Compound & Space group & System & Method & Remark & Result \\
\hline
titanium aluminum nitride TiAl3N4 & Pm-3m & - & DFT (LDA) & - & electronic DOS in a window of about ±0.4 eV centered on the Fermi energy 0.162 states/eV per atom; energy of mixing ΔE_mix (reference states: AlN and TiN, both in space group Fm-3m) 150.8 meV/atom \\
intermetallic Ti2RuCu & P4/mmm & - & DFT-PBEsol & - & heat of formation -0.4 eV per atom \\
CdZn4S3Te2 & R3m & at 2 GPa & HSE12s & - & lowest zone-center optical phonon frequency (negative if imaginary) 28.24 cm^-1 \\
ScBi2S4Br & C2/m & - & DFT-PBEsol & doubtful: it relaxed to a cell whose proportions differ from the given one's by over 8%; without LO-TO splitting & maximum zone-center phonon frequency (no LO-TO splitting) 292 cm^-1 \\